Simulation summary

| formula | space group | system | method | atomic volume [Å^3/atom] |
|---|---|---|---|---|
| Pt4Si3Ge | Pm, no. 6 | uniaxial strain ε = -2% along [001] | DFT (PBEsol) | 15 |
| BeZnCdTe3 | Cc, no. 9 | - | SevenNet-l3i5 (machine-learned potential) | 29 |
| Co4Mn3Fe | Im-3m, no. 229 | - | DFT (PBEsol) | 11 |
| Ga2NAs | P3m1 | - | SevenNet-0 (machine-learned potential) | 18 |